| Compound | Space group | Case | Functional | Remark | Result |
|---|---|---|---|---|---|
| single Al adatom on the adsorbate-free W-terminated WC(0001) face | - | - | r2SCAN+rVV10 | this method missed its lab check on metal adatoms | adatom binding energy relative to the free atom (negative = bound) -3.461 eV |
| Sb2Te3 | R-3m | tetradymite structure, stretched along [2-1-10] under uniaxial stress | r2SCAN+rVV10 | past the first instability in r2SCAN+rVV10 | volumetric strain at a tensile strain of 7.5% 1.8 %; volumetric strain at a tensile strain of 10% 2.1 %; volumetric strain at a tensile strain of 12.5% 1.5 %; volumetric strain at a tensile strain of 13.8% 0.8 %; volumetric strain at a tensile strain of 15% 0.2 %; volumetric strain at a tensile strain of 17.5% -0.5 % |
| monoclinic ZrO2 | P21/c | C on O's site next to Y on Zr's site, charge +2, spin 1/2, on the O site with 3 Zr at a mean 2.09 Å, about C1 symmetry, nucleus: Zr with 6 O at 2.07 to 2.24 Å and 1 C at 2.31 Å, 2.31 Å from the atom with the most spin | DD-PBE0 on HSE06 geometries | the isotropic part is numerically unsure by about 3 MHz; the isotropic part lacks core polarization | ⁹¹Zr Fermi contact term A_iso -11.2 MHz |
| TiN(111) with a mixed O/OH termination (O:OH = 2:1) filling all sites of the next N layer | - | C atom (in C12H35HfN4; bonded to 2 H, N and C; one of 4 alike) of reacted Hf(NEtMe)4 (turned into C12H35HfN4 (with H3 from the slab, on O)), adsorbed at a surface density of 0.62 × 10¹⁴ per cm² | PBEsol ΔSCF on r2SCAN+rVV10 geometries | its lab check passed, but had no case like this; an idealized termination; other products may be lower; the hole is probably overscreened in this small cell | BE(C 1s) relative to the Fermi edge with single-line experimental calibration 287.19 eV |
| baddeleyite-type HfO2 | - | Va(O)–Va(Hf) center, on O bonded to 3 Hf at 2.08 Å on average, magnetization 0 μB per cell at charge 0 and 1 μB per cell at charge -1, not the lowest-energy form at charge 0 | DFT-r2SCAN | one charge is never the lowest (negative U); one vibration describes it poorly; such values missed their lab check | effective harmonic phonon energy of the q = 0 potential energy curve in the 0/-1 configuration coordinate diagram 38 meV; effective harmonic phonon energy of the q = -1 potential energy curve in the 0/-1 configuration coordinate diagram 31 meV |
| oxygen vacancy near the a-Al2O3/β-Ga2O3(-201) interface | - | 3-coordinated site (all Al) in amorphous Al2O3, 1.1 Å away from interface 1 | DFT-HSE06 | one site in one model; this method missed its lab check | Fermi contact coupling of 27Al at the atom carrying the most spin, charge state +1 521.1 MHz |
| amorphous ZrF4 | - | reaction Zr* + 4 F* + HNMe2(g) → Zr vacancy + ZrF3(NMe2)(g) + HF(g) at a top Zr atom (originally bonded to 6 F), 1.39 nm² cell | RPBE//r2SCAN+rVV10 | r2SCAN+rVV10 missed its lab check on which materials etch; one site of one small amorphous model | overall reaction energy, normalised to the number of atoms removed 2.53 eV |
| the reaction SiH3N(CH3)2* → N(CH3)2* + SiH3* on Si-terminated NbSi2(10-12) precovered with 7.8 CH3 per nm² | - | 1.53 nm² cell | optB88-vdW//rev-vdW-DF2 | the same calculation in rev-vdW-DF2 missed its lab check on clean surfaces' barriers; the saddle has no imaginary mode on a rigid slab; the surface itself rearranges; the layer rearranges into a higher form than its reference, and a lower one may exist; may include a further rebuilding of the surface; it binds differently on the clean surface | transition-state destabilization relative to the clean surface, both energies referenced to the gas (positive = less stable) 2.35 eV |
| GeH4 + SiH2I2 → GeH3I + SiH3I (gas-phase ligand exchange) | - | - | ωB97X-D3(BJ) | - | S(TS) − S(separated reactants) at 298 K and 1 bar on the singlet spin surface -131.8 J/(mol K); zero-point vibrational energy contribution to the enthalpy of activation from separated reactants along the singlet path 4.5 kJ mol⁻¹ |
| SiH2N(C(CH3)(NCH3))(CH3) adsorbed on Co/Si-terminated CoSi2(110) | - | - | RPBE//rev-vdW-DF2 | the same calculation in rev-vdW-DF2 missed its lab check | formation energy ΔEf with respect to gaseous CH4, NH3, SiH4 and H2 4.75 eV |
| amorphous In2O3 | - | O atom (bonded to 3 In; 2.90 Å from the defect) at interstitial H (charge -1; as H on metal; nearest metals In at 1.9 Å, In at 2.0 Å, In at 2.8 Å, In at 3.0 Å and In at 3.3 Å) | DFT-r2SCAN | such values missed their lab check; a learned potential made the glass; usually not the lowest form at this charge | C_Q (e²qQ/h) of ¹⁷O 5.39 MHz; EFG asymmetry parameter η 0.52 |
| SiH3(NMe2) adsorbed on β-Si3N4(0001) with 6.0 Cl and 6.0 NH per nm² | - | undissociated, 0.67 molecules/nm² | r2SCAN+rVV10 | - | substrate deformation energy E_def,sub 0.00 eV; E_def(adsorbate) 0.00 eV; interaction energy between the deformed adsorbate and the deformed surface -0.32 eV; change in nonlocal dispersion energy on adsorption -0.22 eV |
| monolayer MoS2 with F substituting for S at 2.9 per nm² | - | recoil ejection of MoF from the surface, whole-group outward normal kick of MoF (shared ligands counted), surface bonds 5 Mo-S + 1 F-Mo, Mo depth 1.53 Å below the highest atom, 1.40 nm² cell at 0 K | r2SCAN+rVV10 on r2SCAN geometries | not checked against measurements | energy cost of removing a neutral MoF group with both fragment and surface held rigid 11.52 eV |
| amorphous InGaO_x (In/Ga = 1/1) | - | O atom (bonded to 1 In and 2 Ga; 2.57 Å from the defect) at interstitial H (charge -1; as a hydroxyl; nearest metals Ga at 2.3 Å, Ga at 2.5 Å, In at 2.5 Å, In at 3.2 Å and In at 3.2 Å) | LAK on r2SCAN geometries | such values missed their lab check; a learned potential made the glass; metals trap two of the electrons, and in HSE06 such forms are almost never as stable as charge +1; includes a lasting rearrangement of the glass | C_Q (e²qQ/h) of ¹⁷O 4.54 MHz |
| additional O atom in a-Zr41Si11N48 | - | average over simulation cells | r2SCAN on a learned potential's geometries | a learned potential made the glass; too high, as those sites weren't relaxed in DFT | median energy of the non-lowest sites above the most stable 3.11 eV |
| 1L-SnSe2 on polar 1L-In2S3 (α-In2Se3 type) | - | (1×1)/(1×1) cell, lattice mismatch taken up by the polar layer, its dipole and fourfold-coordinated side facing SnSe2 | rev-vdW-DF2 | not checked against measurements; sensitive to the choice of valence shells | binding energy per area between adjacent layers 16.67 meV/Å²; interlayer separation measured between the facing planes of atoms 2.980 Å |
| alpha-Al2O3 | R-3c | C on O's site next to Mg on Al's site, charge -1, spin 1, about C1 symmetry, nucleus: Al with 5 O at 1.85 to 1.99 Å and 1 C at 2.07 Å, 2.07 Å from the atom with the most spin | PBEsol on HSE06 geometries | the isotropic part lacks core polarization | a_iso(²⁷Al) 39.7 MHz; b(²⁷Al) = (A∥ − A_iso)/2 5.91 MHz |
| substitutional nitrogen impurity (N_O) in amorphous In-Ga-Zn-O of composition In:Ga:Zn = 2:2:1 | - | site: O, original bonds: O–Ga 1.86 Å, O–Ga 1.92 Å, O–In 2.17 Å | DFT-r2SCAN | a learned potential made the glass; not checked against measurements, and a related check on crystals missed; a single hole may be bound too weakly; one site in one model | effective correlation energy U -0.03 eV |
| tantalum boride TaB2 | P6/mmm | Mo diffusion via vacancies, occupying the Ta lattice site, associated with a missing Ta atom | HSE06 on r2SCAN geometries | not checked against measurements; a hybrid on so coarse a k-mesh is unreliable in a metal; activation energies built on it missed their lab check | activation energy for migration within the (001) plane 5.75 eV |
| MgO | Fm-3m | Ga on Mg's site next to interstitial H, charge +1, spin 1/2, about C4v symmetry, nucleus: Ga with 1 H at 1.70 Å and 5 O at 1.85 to 2.12 Å, part of the defect, 1.7 Å from the atom with the most spin | r2SCAN on HSE06 geometries | this charge is never the stable one; the isotropic part lacks core polarization; in a test radical the isotropic part was over 25% off the all-electron value | isotropic hf interaction constant a of ⁶⁹Ga 4169 MHz; ⁶⁹Ga anisotropic hyperfine parameter b (A∥ = a + 2b) 67.3 MHz |
| the reaction Al(CH3CH(CH2)CH3)3* → Al(CH3CH(CH2)CH3)2* + CH3CH(CH2)CH3* on Al/Sc-terminated Al3Sc(111) precovered with 2.0 (MeCp) per nm² | - | 2.03 nm² cell | harmonic transition-state theory on RPBE//rev-vdW-DF2 | the surface itself rearranges; may be too fast, as any rise to the separated fragments isn't counted; the reactant is unbound in this method, so this means little | log10 of the forward rate constant in s⁻¹ at 200 °C 7.7; log10 of the forward rate constant in s⁻¹ at 300 °C 8.4; log10 of the forward rate constant in s⁻¹ at 400 °C 8.9 |
| adsorbate-free Ag(111) surface | - | ordered monolayer of the amine C10H6F17N (R-NH2 → RNH2*, R = 1H,1H,2H,2H-perfluorodecyl), 3.47 × 10¹⁴ molecules/cm², 1 per cell | rev-vdW-DF2 | - | gauche defect count of the molecular tails 0 per cell; average number of bonds anchoring the adsorbate to the surface 1 per molecule; molecule–substrate bond length d(N–Ag) 2.45 Å |
| dissociation of adsorbed Ti(CH2)(CH3) into adsorbed Ti(CH3) and CH2 on Si/Ti-terminated C54-TiSi2(131) (axis setting a < b < c) | - | - | rev-vdW-DF2 | the saddle has no imaginary mode on a rigid slab | breaking Ti-C bond distance at the TS 3.05 Å; total net Bader charge of the adsorbed species in the TS geometry -0.60 e; ZPVE correction to the forward barrier height 0.03 eV |
| [Ni(NH3)6]³⁺ in aqueous solution | - | six-coordinate octahedral, total spin 1/2 | ωB97M-V/SMD//B3LYP-D4 with 12 explicit outer waters | - | total intrinsic atomic orbital (IAO) charge on the outer waters 0.37 e |